Ag2MgSiTe4 (space group I-42m, #121) was studied in DFT-HSE06, where its calculated band-gap energy equals 1.4 eV.
tetragonal NiTeO$_4$ (space group I4$_1$md) was studied in r2SCAN+U, where its bulk modulus equals 175 GPa.
Within DFT-r2SCAN, orthorhombic BaCu$_2$SiS$_4$ (011) (space group I222) (remark: perhaps lowered by a distortion) is found to have a surface energy σ of 0.4 J m⁻².
Within r2SCAN+rVV10, with independent particles, hexagonal Ta$_3$VSe$_6$ (space group P6$_3$22) is found to have an extinction coefficient k of the film at 365 nm of 1.42 and a refractive index n of the film at 365 nm of 3.30.
rhombohedral lithium metaniobate (space group R3c) was studied in DFT-r2SCAN, where its max. principal κ$_L$ (300 K, BTE, r2SCAN) equals 5.53 W/(m K).
tetragonal Ba$_3$Hf$_2$O$_7$ (space group I4/mmm) was studied in r2SCAN0 (remark: without LO-TO splitting), where its highest Γ-point phonon frequency equals 695 cm^-1.
LaSc2S4 (space group Cmcm) was studied in phonons alone in r2SCAN, at 300 K, where its r2SCAN electron mean free path at 300 K, including any spin-orbit correction equals 4.7 nm and its r2SCAN electron-phonon resistivity at 300 K, SOC-corrected where applicable equals 81.56 μΩ·cm.
niobium tin carbide MAX phase (space group P6$_3$/mmc) was studied in DFT-r2SCAN, where its relative spread of the superconducting gap Δ$_k$ across the Fermi surface in r2SCAN equals 55 %, its r2SCAN superconducting coherence length in the clean limit equals 566 nm, its λ$_L$ (clean limit, r2SCAN) equals 43 nm, its twice the first moment of the Eliashberg function α²F(ω) in r2SCAN equals 534 meV², its r2SCAN logarithmically averaged phonon energy ħω_log equals 22.7 meV and its depairing critical current density in the clean limit equals 9.46 MA/cm².
Cu2ZnSiSe2S2 (space group C2) was studied in r2SCAN+rVV10, where its shear elastic modulus equals 35 GPa.
hexagonal Y2O2S (space group P-3m1) was studied in DFT-r2SCAN, where its κ$_L$ along a at 300 K (BTE, r2SCAN) equals 17.51 W/(m K), its b-axis κ$_l$ at T = 300 K obtained by solving the BTE with the r²SCAN functional equals 17.51 W/(m K), its κ$_L$ along c at 300 K (r2SCAN-BTE) equals 12.54 W/(m K), its thermal-conductivity-weighted median phonon mean free path at 300 K from r2SCAN BTE calculations equals 57.1 nm, its mean κ$_{lat}$ at 300 K with no phonon–isotope scattering (r2SCAN phonon BTE) equals 15.91 W/(m K) and its four-phonon (4ph) share of scattering among the phonons responsible for heat transport at 300 K from the Peierls–Boltzmann equation in r2SCAN equals 3.5 %.
Within r2SCAN, with independent particles, hexagonal BaTaS$_3$ (space group P6$_3$/mmc) is found to have an extinction coefficient k of the film at 365 nm of 1.17 and a refractive index n of the film at 365 nm of 2.38.
Within r2SCAN+U, Na3NbO4 (space group Pmn21) is found to have a r2SCAN+U BTE 4ph share of heat-carrying phonon scattering at T = 300 K of 11.3 %.